Computed values

Calculations on gaseous CoCp(CO)(NH3) (name: ammine(carbonyl)(cyclopentadienyl)cobalt) with r2SCAN-D4//ωB97X-D3(BJ) (remark: not checked against measurements) yield a vertical detachment energy of the anion (weakly bound fragments) of 1.73 eV. With r2SCAN-D4//ωB97X-D3(BJ), we obtain for gaseous SiH2FCl (name: chlorofluorosilane) (remark: not checked against measurements; the ion is at best metastable) a negative-ion vertical detachment energy of 2.33 eV. Calculations on gaseous RuOF4 (name: tetrafluorooxoruthenium) with ωB97M-V//ωB97X-D3(BJ) (remark: not checked against measurements; unsure, as CCSD(T) disagrees; a ground state's spin is unsure) yield a negative-ion vertical detachment energy of 5.11 eV. Calculations on gaseous 1,2,4,5-C6H2F4 (name: 1,2,4,5-tetrafluorobenzene) with B2GP-PLYP-D3(BJ)//ωB97X-D3(BJ) (remark: not checked against measurements; the ion is at best metastable) yield a negative-ion vertical detachment energy of 0.24 eV. Calculations on gaseous WOI (name: iodooxotungsten) with ωB97M-V//ωB97X-D3(BJ) (remark: not checked against measurements; a ground state's spin is unsure; probably a little low, as the bonds to iodine come out too short) yield a negative-ion vertical detachment energy of 2.09 eV. Calculations on gaseous c-Si6H12 (name: cyclohexasilane) with r2SCAN-D4//ωB97X-D3(BJ) (remark: not checked against measurements) yield a negative-ion vertical detachment energy of 1.33 eV. Calculations on gaseous Mo(PMe3) (name: (trimethylphosphine)molybdenum) with B2GP-PLYP-D3(BJ)//ωB97X-D3(BJ) (remark: not checked against measurements; spin-contaminated; an electronic state is unsure) yield a negative-ion vertical detachment energy of 0.04 eV.